Task: estimate the r²SCAN result for Sc2Rh3Ir3 in Pmmm.
Answer: mean Bader atomic volume of scandium 8.9 Å3, mean Bader atomic volume of rhodium 15.9 Å3 and mean Bader atomic volume of iridium 18.0 Å3

Q: What does r²SCAN give for Ca2PdGe in Amm2?
A: The ΔH_f is -0.70 eV/atom.